Calculated properties

tetragonal HfSiO4 (I4_1/amd), nearest-neighbor H_i–F_O pair, charge +1, spin 1/2, about C1 symmetry, nucleus: O with 1 Si at 1.60 Å and 2 Hf at 2.20 to 2.24 Å, 2.61 Å from the atom with the most spin | PBEsol on HSE06 geometries (remark: this charge is never the stable one) | isotropic ¹⁷O hyperfine coupling a: -8.52 MHz | axial ¹⁷O hyperfine coupling b (A∥ = a + 2b): -4.03 MHz | quadrupole coupling eQVzz/h of ¹⁷O: 3.12 MHz | net spin on the atom (in its Voronoi cell): 0.024 electrons
hydroxylated m-ZrO2(-111) slab with 4.5 bridge-bonded OH per nm² of surface, Si atom (bonded to 4 F, and to 2 O of the surface) of intact adsorbed SiF4, adsorbate coverage of 0.75 per nm² | r²SCAN on r²SCAN+rVV10 geometries (remark: a bond of the surface opens) | Bader charge of Si (ground state): 3.29 e | Bader charge of Si (with the core hole, counting its charge): 3.51 e | adsorbate's gain of Bader electrons with the core hole (which overstates the charge transfer): 0.40
one Ru atom adsorbed on two Zn monolayers grown pseudomorphically on Cu(100) | r²SCAN+rVV10 (remark: a lower site may have been missed; the adatom is metastable, as it's lower once it enters or rearranges the surface; the adatom is partly embedded, or the surface buckles under it; probably depends on the cell's size; the added element's arrangement is assumed) | energy change on exchange with a surface atom: -1.999 eV
diamond cubic Si (Fd-3m), interstitial Be, charge +1, spin 1/2, about D3d symmetry, nucleus: Si with 4 Si at 2.35 to 2.37 Å, 4.47 Å from the atom with the most spin, mean of 6 alike | PBEsol on HSE06 geometries (remark: the isotropic part lacks core polarization) | isotropic ²⁹Si hyperfine coupling a: -22.0 MHz | axial ²⁹Si hyperfine coupling b (A∥ = a + 2b): 0.30 MHz
(101)-oriented α-cristobalite SiO2 with a single-silanol surface concentration of 4.9 × 10¹⁴ cm⁻², In atom (in C6H18ClInSbSi2; bonded to Cl and Sb, and to 2 O of the surface) of the adsorbed product of the step O-InCl2* + Sb(SiMe3)3 → O-InCl(Sb(SiMe3)2)* + SiMe3Cl (earlier: InCl3 monomer binds at O-H and loses Cl as HCl), adsorbate coverage of 0.61 per nm² | HSE06 ΔSCF on r²SCAN+rVV10 geometries (remark: its lab check passed, but had no case like this; its calibration, in a metal, may not carry over; the product may have lower forms; less sure, as electrons probably drifted into a level that the hole pulls down) | core-level In 3d5/2 binding energy (from the vacuum level of the adsorbate-free surface, calibrated to one measured line): 450.81 eV
amorphous In-Ga-Zn-O (In:Ga:Zn = 1:1:4), O atom (neighbours Ga at 1.82 Å (which has 4 O), Zn at 1.88 Å (4 O), Zn at 1.96 Å (4 O)), defect-free, melt-quenched sample 6, broadened by 1 eV, energy scale aligned to the experimental peak of ZnO | r²SCAN with half a core hole (remark: not checked against measurements; a learned potential made the glass) | peak cross-section of the O K-edge absorption (1st of 2 peaks): 0.63 Mb | peak cross-section of the O K-edge absorption (2nd of 2 peaks): 1.36 Mb
germanium vacancy close to the Ge(001)/Al2O3 interface, 4-fold Ge-coordinated site in Ge, 4.7 Å away from interface 1, where the upper Ge(001) face meets Al2O3 | HSE06 hybrid DFT (remark: one site in one model; shallow levels aren't counted) | stable charge with the Fermi level at the VBM of Ge: -2 e | stable charge with the Fermi level at the CBM of Ge: -3 e
ZnO, nearest-neighbor Na_Zn–N_O pair, charge +2, spin 1, about C1 symmetry, nucleus: O with 4 Zn at 1.92 to 1.98 Å, 2.96 Å from the atom with the most spin | r²SCAN on HSE06 geometries | quadrupole coupling eQVzz/h of ¹⁷O: -0.78 MHz | net spin on the atom (in its Voronoi cell): 0.020 electrons
the reaction Mo(NH2)(PF3)* → Mo(NH)(PF3)* + H* on Mo/N-terminated β-Mo2N(001) | RPBE//rev-vdW-DF2 | activation barrier from the adsorbed reactant: 1.58 eV
F-for-O substitution in amorphous In-Ga oxide with 1 In to every 1 Ga, site: O, original bonds: O–Ga 1.84 Å, O–Ga 1.86 Å, O–In 2.08 Å | r2SCAN meta-GGA (remark: a learned potential made the glass; not checked against measurements; one site in one model) | Fermi level, counted upwards from the conduction band minimum, at which the ion takes two electrons and parts into a neutral O vacancy and a distant ion (charge +1): 0.86 eV
gaseous V(SiH3)Cl3 | ωB97M-V//ωB97X-D3(BJ) | ground-state spin multiplicity: 2
CH3CH(CH3)OH adsorbed on Mo(110) with a precoverage of 2.7 CH2CHCH2 nm⁻², A = 1.12 nm² | rev-vdW-DF2 (remark: this method missed its lab check on clean surfaces) | adsorption energy (negative if bound): -0.72 eV | change in adsorption energy from the clean surface (positive if weaker): 0.31 eV
amorphous In-Ga-Zn-O (In:Ga:Zn = 5:1:6), In atom (bonded to 5 O at 2.13 to 2.33 Å), pristine, quenched model 5 | r2SCAN meta-GGA (remark: such values missed their lab check, which had only other elements; a learned potential made the glass) | quadrupole coupling C_Q of ¹¹⁵In: -124 MHz | field-gradient asymmetry η: 0.77
ligand-exchange pathway from NiCl2 + AlH(CH3)2 to NiHCl + Al(CH3)2Cl in the gas phase | ωB97M-V//ωB97X-D3(BJ) (remark: not checked against measurements) | reaction enthalpy at 298 K: -30.8 kJ/mol | Gibbs energy of reaction at 100 °C and 1 bar: -37.2 kJ/mol | Gibbs energy of reaction at 200 °C and 1 bar: -39.4 kJ/mol | Gibbs energy of reaction at 300 °C and 1 bar: -41.7 kJ/mol | Gibbs energy of reaction at 400 °C and 1 bar: -44.0 kJ/mol
(010)-oriented β-Ga2O3 with a hydroxylated surface (terminal OH: 5.8 × 10¹⁴ cm⁻², bridging OH: 5.8 × 10¹⁴ cm⁻²), surface O atom (bonded to H and 2 Ga, and to Zr of the adsorbate; donating an H bond to O; 1.7 Å below the adsorbate-free surface's top heavy atom) beside the adsorbed product of the step O-H* + Zr(NMe2)4 → O-Zr(NMe2)3* + HNMe2, adsorbate coverage of 0.73 per nm² | HSE06 ΔSCF on r²SCAN+rVV10 geometries (remark: its lab check passed, but had no case like this; the product may have lower forms) | core-level O 1s binding energy (from the vacuum level of the adsorbate-free surface, calibrated to one measured line): 537.31 eV | core-level O 1s binding-energy shift (relative to the substrate's own line): 1.56 eV
wurtzite AlN (P63mc), Ge on Al's site next to Hf on Al's site, charge 0, atom: Ge with 3 N at 1.97 to 1.98 Å, part of the defect | HSE06 ΔSCF on r²SCAN geometries (remark: such values missed their lab check) | core-level Ge 2p binding-energy shift (relative to Ge on Al's site at charge +1): -1.77 eV
bare Pt(111), surface Pt atom (bonded to 9 Pt, and to Si of the adsorbate; 0.2 Å above the adsorbate-free surface's top heavy atom) beside the adsorbed product of the step SiCl4 → SiCl3* + Cl*, coverage 0.94 per nm² | RPBE ΔSCF on r²SCAN+rVV10 geometries (remark: its lab check passed, but had no case like this; the program warned about the relaxation's electronic state; the product may have lower forms) | core-level Pt 4f7/2 binding energy (from the Fermi level, calibrated to one measured line): 71.70 eV | core-level Pt 4f7/2 binding-energy shift (relative to the substrate's own line): 0.64 eV
4H-SiC, Tc_Si defect, 4H polytype, charge 0, spin 1/2, on the quasi-cubic site of Si, about C1 symmetry, nucleus: Si with 4 C at 1.88 to 1.90 Å, 3.02 Å from the atom with the most spin | DD-PBE0 on HSE06 geometries (remark: the isotropic part lacks core polarization) | isotropic ²⁹Si hyperfine coupling a: -50.3 MHz | axial ²⁹Si hyperfine coupling b (A∥ = a + 2b): -3.55 MHz
HfO2(-111) in its monoclinic phase, terminated by 2.3 terminal and 2.3 bridging OH per square nanometre, with OH then replaced by F at a density of 4.6 per square nanometre, recoil ejection of HfF from the surface, Hf at z_top − 1.19 Å (z_top = highest atom), HfF kicked as one unit along the outward normal with its shared ligands, bonded to the surface via 5 Hf-O, 1 Hf-F and 1 F-Hf, A = 1.31 nm², T = 0 K | r²SCAN molecular dynamics (remark: not checked against measurements; may be off, as the trajectory didn't conserve energy well; it passes close to another atom; a weaker kick sends it skimming sideways, and might free it in the end; the threshold for a recoil of one of its atoms alone could be quite different) | threshold recoil energy (at which the Hf leaves as HfF2O): 18.7 eV
gaseous MoO2H(iPr-amd), name: (N,N'-diisopropylacetamidinato)hydridodioxomolybdenum | ωB97M-V//ωB97X-D3(BJ) | change in the cation's energy on relaxing from the neutral's geometry (the cation is rearranged): -2.36 eV
cubic RhAl (Pm-3m), Pd_Al defect, element-rich limits at μi = μi(pure element) or where a vacancy formation energy reaches zero, other compounds neglected | PBEsol on r²SCAN geometries (remark: not checked against measurements; may not be converged with the cell's size) | solution energy (Rh-rich, Pd from bulk Pd): -0.30 eV | solution energy (Al-rich, Pd from bulk Pd): 1.64 eV
lone zirconium adatom on suspended monolayer 1H-MoSe2 with one oxygen dopant replacing an Se atom of the upper face, most stable binding configuration | r²SCAN+rVV10 (remark: a lower state that displaces an atom of the sheet isn't counted) | height above the sheet's mid-plane: 2.04 Å | Bader charge of Zr: 1.71 e | Hirshfeld moment of Zr: 0.00 μB | net spin moment: 0.0 μB | shortest Zr-O distance: 1.90 Å | shortest Zr-Se distance: 2.61 Å
rutile TiO2, Tc_Ti defect, total magnetic moment 2 μB for q = -1 and 3 μB for q = -2 | HSE06 + one-dimensional multiphonon theory (remark: depends on the cell's size; from an extrapolated curve; such values missed their lab check badly, and real capture can be far faster) | direct multiphonon capture cross-section at 300 K (electron capture at charge -1): 1.5e-15 cm² | direct multiphonon capture cross-section at 150 K (electron capture at charge -1): 1.5e-15 cm² | direct multiphonon capture cross-section at 450 K (electron capture at charge -1): 1.6e-15 cm² | direct multiphonon capture coefficient at 300 K (electron capture at charge -1): 1.9e-08 cm³/s | activation energy of the capture cross-section near 300 K (electron capture at charge -1): 0.00 eV
NbAl3 (I4/mmm), Co on Nb's site, rich limits set by the pure elements or spontaneous vacancies, ignoring other compounds | r2SCAN meta-GGA (remark: not checked against measurements) | solution energy (Nb-rich, Co from bulk Co): 1.97 eV | solution energy (Al-rich, Co from bulk Co): 0.04 eV
threefold-coordinated Ge atom bonded to two Ge and one O, close to the HfO2/Ge(001) interface, 0.4 Å into the Ge from interface 2, the lower (001) face of Ge against HfO2, total charge 0, reaction: Ge-H + H′2 → Ge-H′ + HH′ | HSE06 hybrid DFT (remark: one path at one site in one model; an end point may not be fully relaxed; more than one step, with one saddle converged; the path dips below its start; not checked against measurements) | forward barrier: 0.54 eV
gas-phase abstraction Mo((CH3)3CN)2Cl2 + SiCl3 → Mo((CH3)3CN)2Cl + SiCl4 | PBE0-D3(BJ)//ωB97X-D3(BJ) (remark: the same calculation in ωB97M-V missed its lab check on transition metals' reaction enthalpies) | reaction enthalpy at 298 K: -35.2 kJ/mol
amorphous In-Ga-Zn-O (In:Ga:Zn = 1:1:2), O atom (bonded to 2 In, 1 Ga and 1 Zn; 3.75 Å from the defect) at interstitial H (charge -1; as a hydroxyl; nearest metals Zn at 2.4 Å, Zn at 2.4 Å, Zn at 2.5 Å, Zn at 2.8 Å and In at 2.9 Å) | LAK on r²SCAN geometries (remark: such values missed their lab check; a learned potential made the glass; it may ionize in a larger cell; metals trap two of the electrons, and in HSE06 such forms are almost never as stable as charge +1; includes a lasting rearrangement of the glass) | quadrupole coupling C_Q of ¹⁷O: 2.69 MHz
In2S2Se quintuple layer of α-In2Se3 type (S-In-Se-In-S from the top), homogeneous switching at fixed cell | DFT-LDA (remark: not checked against measurements) | switching barrier: 16.94 meV per 5-atom cell
reaction SiHCl3* → SiHCl2* + Cl* on Si-terminated PtSi(011) (axes b < a < c) precovered with 3.8 CH2CHCH2 per nm², A = 1.58 nm² | rev-vdW-DF2 (remark: not checked against measurements) | reaction energy (each species adsorbed separately): -0.78 eV
additional gallium atom in the amorphous Ti38B25N37 matrix, relaxation started from the biggest holes in the network, averaged over sites | RPBE on r²SCAN geometries (remark: not checked against measurements; a learned potential made the glass) | solution energy (against bulk Ga): 1.27 eV
gas-phase dissociative ionization e⁻ + Se(OH)(OtBu) → Se(OH)⁺ + OtBu + 2 e⁻ | B2GP-PLYP-D3(BJ)//ωB97X-D3(BJ) (remark: not checked against measurements) | thermochemical threshold energy at 0 K: 11.61 eV
[Mn(C2H8N2)(OH)(H2O)2]⁺(aq), distorted trigonal bipyramidal, sextet, ligand bound by 2 amine N; ligand, in any protonation state: ethylenediamine | ωB97M-V/SMD//B3LYP-D4 with no outer waters | HOMO energy: -8.623 eV | LUMO energy (may be a diffuse state): 0.614 eV | continuum solvation energy: -340.4 kJ/mol | dipole moment (about the center of mass): 11.18 D